First-principles data

## tetragonal CaIrSi3 (space group I4mm, No. 107), element: Ir
PBEsol, harmonic results
DFT-PBEsol per-axis ⟨u²⟩^(1/2) of Ir at T = 298 K: 0.068 Å

## orthorhombic ordered SnTe0.5Se0.5 (space group Pmn2_1, No. 31)
r2SCAN with independent particles and G0W0's gap, at 1064 nm results
optical birefringence at λ = 1064 nm (provided ħω is below the direct bandgap): 0.494
refractive index at 1064 nm (for photon energies below the direct gap): 4.50

## orthorhombic TaOF3 (space group Cmcm, No. 63)
r2SCAN+rVV10 results
low-frequency dielectric constant: 21

## hexagonal LiSnN (space group P6_3mc, No. 186)
r2SCAN+rVV10 results
remark: without LO-TO splitting
ω_max(Γ): 557 cm^-1

## trigonal Bi2Sn2Te5 (space group P-3m1, No. 164)
r2SCAN+rVV10 results
maximum eigenvalue of the hole effective-mass tensor: 0.73 m_0
separation ΔE between the top valence band and the next lower band at the hole band edge: 0.53 eV
minimum energy separation to the next conduction band for states near the CBM: 0.12 eV
minimum splitting between the top two valence bands near the VBM: 0.29 eV

## rhombohedral Ba2Mg17 (space group R-3m, No. 166)
DFT (r2SCAN) results
ω_max(Γ) without LO-TO splitting: 283 cm^-1
wavenumber of the softest optical phonon: 69 cm^-1
vibrational frequency of barium moving in phase with its own copies: 78 cm^-1

## K2SrNb2O7 (space group I4/mmm)
hybrid DFT (HSE06) results
net magnetization: 0.0 μB/atom

## tetragonal LaRu2GeSi (space group I4mm, No. 107)
DFT (r2SCAN) results
V/N: 18 A^3/atom

## rhombohedral La2NiMnO6 (space group R-3, No. 148)
r2SCAN+U results
V/N: 12 A^3/atom

## Cs2KSc3Hf2S10 (space group Cm)
r2SCAN+rVV10 results
formation energy: -2.0 eV atom⁻¹

## tetragonal CaNiN (space group P4/mmm, No. 123)
DFT (r2SCAN) results
phonon contribution to the resistivity at T = 300 K along the best-conducting axis: 1.25 μΩ·cm
electrical resistivity anisotropy ratio (max/min): 24.23
r2SCAN relative temperature coefficient of the electron-phonon resistivity, d(ln ρ)/dT, at 300 K: 0.447 % per K

## NaMn2O4 (space group P2/m)
r2SCAN+U results
remark: the magnetic order is undecided
maximum on-site magnetic moment: 3.37 μ_B
net magnetization: 0.95 T
lowest energy among non-FM spin configurations, referenced to FM: 0.0 meV per magnetic atom

## hexagonal Sc3Al3Ge2Si (space group P-62m, No. 189)
linear response in PBEsol results
electron-phonon coupling constant λ: 0.36

## hexagonal Ca2PtGe3 (space group P6/mmm, No. 191)
r2SCAN, for the best-conducting or the mean polarisation results
energy of the first plasmon for the polarisation of highest conductivity or averaged over polarisations: 1.33 eV

## CsCl-type HoCd
DFT (r2SCAN) results
ρ_ph(300 K) along the best-conducting direction (r2SCAN): 29.22 μΩ·cm

## Hg2Ta2O7 (space group Fd-3m)
DFT (r2SCAN) results
net magnetization: 0.0 μB/atom

## cubic Ti2H (space group Pn-3m, No. 224)
DFT (r2SCAN) results
V/N: 13 A^3/atom

## rhombohedral Bi2SnTe2 (space group R-3m, No. 166)
DFT (r2SCAN) results
net magnetization: 0.0 μB/atom

## NbOsB (space group P-62m)
DFT (r2SCAN) results
V/N: 12 A^3/atom

## half-Heusler ZrIrAs
hybrid DFT (HSE06) results
computed E_g^dir: 1.13 eV

## Li3Pt3BeB (space group P-6)
a learned potential, on a structure that the potential relaxed and DFT didn't results
equilibrium volume V_0 from ML force field relaxation only (no DFT relaxation): 11.76 A^3/atom
E_f (MLIP energy and geometry, not DFT-relaxed): -0.533 eV atom⁻¹
machine-learned force field energy above the hull of competing phases (MLFF-optimised geometry, not optimised by DFT): 28 meV/atom

## CaGaGe (space group P63/mmc)
DFT (PBEsol) results
net magnetization: 0.0 μB/atom

## rhombohedral ordered Ba0.5Ca0.5O (space group R-3m, No. 166)
DFT (r2SCAN) results
effective electron mass m_n* in the direction of lowest mass: 0.51 m_0
maximum directional electron effective mass: 0.64 m_0
electron effective mass for density of states calculations: 1.28 m_0
vertical energy gap from the conduction band edge to the next band up: 3.90 eV
minimum energy separation to the next conduction band for states near the CBM: 3.73 eV
lowest hole effective mass in any crystal direction: 1.72 m_0

## trigonal Li2SiF6 (space group P-3m1, No. 164)
DFT (r2SCAN) results
high-frequency relative permittivity: 1.62
min. optical phonon freq. (Γ point): -60 cm^-1
top of the phonon spectrum at Γ with the LO–TO correction applied: 849 cm^-1

## Fe8N (space group I4/mmm), double counting: fixed, kelvin: 600
PBEsol+DMFT at 600 K with a fixed double counting, paramagnetic results
DMFT gap in the paramagnetic phase: 0.0 eV
largest screened local moment along one axis from paramagnetic DMFT: 2.5 μ_B
largest equal-time local moment along one axis in DMFT: 2.74 μ_B

## hexagonal AcGa2 (space group P6/mmm, No. 191)
DFT (r2SCAN) results
line resistivity at 8 nm linewidth and 300 K (square cross-section, r2SCAN): 65.0 μΩ·cm

## YCdPb (space group I4/mmm)
DFT (PBEsol) results
computed E_g: 0.0 eV

## orthorhombic LiSrMoN3 (space group Pna2_1, No. 33)
DFT (r2SCAN) results
formation energy: -0.9 eV atom⁻¹

## rhombohedral GaTiO3I (space group R-3, No. 148)
DFT (r2SCAN) results
net magnetization: 0.0 μB/atom

## tetragonal LaCu2Ga2 (space group I4/mmm, No. 139)
DFT (PBEsol) results
net magnetization: 0.0 μB/atom

## rhombohedral Mn2SbI (space group R-3m, No. 166)
r2SCAN+rVV10 results
calculated density: 5.77 g/cm³
energy above the convex hull of competing phases: 204 meV/atom
cohesive energy (E_coh): 3.02 eV atom⁻¹

## Rb2K2BeAs2 (space group R-3m)
an independent-particle absorption spectrum (r2SCAN, shifted to HSE06's gap) results
ion-clamped dielectric constant within the independent-particle approximation (IPA): 4.72
difference in optical absorption threshold between polarizations: 0.09 eV
computed absorption onset offset E_onset − E_g: 0.85 eV